Simulation summary

Within r2SCAN+rVV10//rev-vdW-DF2, the reaction Ru(dmpd)2* → Ru(CH3C(CH)CHC(CH2)CH3)(dmpd)* + H* on Ru(0001) precovered with 10.1 H per nm² (1.59 nm² cell, dmpd: 2,4-dimethylpentadienyl) (remark: the same calculation in rev-vdW-DF2 missed its lab check on clean surfaces' barriers; the barrier may be too high, as the path starts above the reactants' lowest state; the search may have missed a lower arrangement of the layer; any barrier to entering the layer is left out; only an estimate, as no saddle converged) is found to have a transition-state energy referenced to the vapor-phase reactant of -0.70 eV.
Within transition-state theory on ωB97M-V//r2SCAN+rVV10, the reaction [CH3O3S]* + Hf(NMe2)4 → NMe2* + [CH3O3S]Hf(NMe2)3 (Hf(NMe2)4 = tetrakis(dimethylamido)hafnium) at a full inhibitor layer of methanesulfonic acid (bound by MeSO3H + NH2* → CH3SO3* + NH3; 3.4 per nm²), less one molecule per cell, on amorphous Si3N4 with 4.3 NH2 and 4.3 NH per nm² (1.16 nm² cell, gas at 10 Pa) (remark: not checked against measurements; an unconfirmed saddle; its edge-sharing tetrahedra may be unusually reactive; one patch of a glass that a learned potential made; the separated products may be too high; the slab has a lower form; with estimated vibrations) is found to have a log10 of the net rate per site in s⁻¹ at 150 °C, ignoring competing reactions of -14.1, a log10 of the net rate per site in s⁻¹ at 250 °C, ignoring competing reactions of -12.9 and a log10 of the net rate per site in s⁻¹ at 350 °C, ignoring competing reactions of -12.1.
Within ωB97X-D3(BJ), gaseous In(iPr-fmd)2⁺ (singlet, cation of: bis(N,N'-diisopropylformamidinato)indium) is found to have an In–N distance (center to ligand) of 2.126 angstrom, a smallest N–In–N valence angle of 63 degrees and a largest ∠N–In–N of 137 degrees.
Within optB88-vdW//rev-vdW-DF2, SiClN(CH3)2/NbSi2(10-12) (Si-terminated) (remark: the same calculation in rev-vdW-DF2 missed its lab check) is found to have an E_form relative to CH4, NH3, SiH4, HCl and H2 gases of -0.71 eV.
Within CCSD(T)//ωB97X-D3(BJ), the gas-phase ligand exchange Si(CH3)3(N(CH3)2) + SiH2Cl2 → SiCl(CH3)3 + SiH2ClN(CH3)2 (remark: not checked against measurements) is found to have a H(products) − H(reactants) at 298 K of -34.2 kJ/mol.
Within DFT-HSE06, O vacancy in a-In2O3 (first shell of O site = 3 In, mean, n = 12 sites) (remark: a learned potential made the glass; not checked against measurements) is found to have a lowest single-hop vacancy migration barrier, charge +2 of 0.69 eV.
H2 adsorbed on a full inhibitor layer of hexafluoroacetylacetone (enol) (bound by Hhfac → C5HO2F6* + ½ H2; 2.0 per nm²) on W (110), bare (A = 1.48 nm² per cell) was studied in r2SCAN+rVV10 (remark: the adsorbed molecule has a nearly broken bond), where its minimum H(molecule)–W(surface) distance equals 1.85 angstrom, its max. intramolecular H-H elongation (adsorbed vs. gas phase) equals 21 % and its Bader charge of the adsorbate equals -0.15 e.
An O atom (bonded to 2 In, 1 Ga and 1 Zn at 1.86 to 2.30 Å) in a-InGaZnO (In:Ga:Zn = 2:3:1) (melt-quench model no. 1, without defects) was studied in HSE06 on r2SCAN geometries (remark: such values missed their lab check; a learned potential made the glass), where its electric quadrupole coupling constant C_Q of the O-17 nucleus equals -1.35 MHz.
Lu2MgGe2 (P4/mbm) (r2SCAN-relaxed structure) was studied in DFT-r2SCAN, where its mean Fermi velocity v_F equals 5.70 ×10⁵ m/s.
Within B2GP-PLYP-D3(BJ)//ωB97X-D3(BJ), the reaction SiOF2(g) + e⁻ → SiF2⁻(g) + O(g) (remark: not checked against measurements) is found to have a reaction threshold energy from thermochemistry at 0 K of 4.96 eV.
the formation of cyclo[CH(Si)CHCHCHCH]* and Cl* from cyclo[CH(SiCl)CHCHCHCH]* on the Si termination of IrSi(011) (lattice constants b < a < c) was studied in harmonic transition-state theory on r2SCAN+rVV10//rev-vdW-DF2 (remark: the same calculation in rev-vdW-DF2 missed its lab check on barriers; the saddle is mainly another motion than the bond's breaking), where its lg(k_fwd/s⁻¹) at 200 °C equals 4.8, its lg(k_fwd/s⁻¹) at 300 °C equals 6.4, its lg(k_fwd/s⁻¹) at 400 °C equals 7.5 and its log10 of the reverse rate coefficient in s⁻¹ per surface site at 300 °C, for unit coverages of the reacting species equals 8.0.
An O atom (bonded to 2 In and 2 Zn at 1.86 to 2.35 Å) in a-InGaZnO (In:Ga:Zn = 3:1:2) (melt-quench model no. 3, without defects) was studied in r2SCAN with semicore states (remark: such values missed their lab check; a learned potential made the glass), where its electric quadrupole coupling constant C_Q of the O-17 nucleus equals -3.16 MHz.
the gas-phase dissociative electron attachment e⁻ + SiMe2(OEt) → SiMe2⁻ + OEt was studied in ωB97M-V//ωB97X-D3(BJ) (remark: not checked against measurements; a structure keeps a stray imaginary mode), where its reaction threshold energy from thermochemistry at 0 K equals 3.25 eV.
Within HSE06 (relaxed in HSE06), amorphous indium gallium zinc oxide (In:Ga:Zn = 2:1:3 in atomic ratio) with interstitial oxygen (at a site where it rests at charge 0 as a peroxide ion, with O bonded to In at 2.15 Å, In at 2.27 Å, and O bonded to Zn at 1.93 Å, Zn at 2.07 Å) (remark: a learned potential made the glass; not checked against measurements, and a related check on crystals missed; one site in one model) is found to have a (-/0) CTL below the CBM of 0.18 eV, a (2-/-) CTL below the CBM of 0.95 eV, a (2-/0) CTL above the VBM of 1.51 eV, a (-/0) CTL above the VBM of 1.89 eV and a (2-/-) CTL above the VBM of 1.13 eV.
A Ga atom (bonded to 5 O at 1.83 to 2.15 Å) in reduced-density amorphous InGaZnO4 (ρ = 4.75 g cm⁻³) (melt-quench model no. 7, without defects) was studied in HSE06 on r2SCAN geometries (remark: such values missed their lab check; a learned potential made the glass), where its quadrupole interaction constant C_Q of the ⁷¹Ga nucleus equals 11.0 MHz.
Within DFT-r2SCAN, a Zn atom (bonded to 4 O; 2.92 Å from the defect) at an O vacancy holding one H (charge +1; as H on metal; the missing O was bonded to 1 In, 1 Ga and 2 Zn; nearest metals Zn at 2.0 Å, Zn at 2.0 Å, Ga at 2.2 Å, In at 2.9 Å and Zn at 3.1 Å) in a-InGaZnO (In:Ga:Zn = 2:1:2) (remark: not checked against measurements; a learned potential made the glass; includes a lasting rearrangement of the glass; without the cell's charged background, about 0.2 eV higher per unit of positive charge; with the core hole its sign may differ) is found to have a Zn 1s binding energy shift without final-state effects, relative to the Zn average in the defect-free film of 0.16 eV and a change in the atom's initial-state Zn 1s binding energy on introducing the defect of 0.22 eV.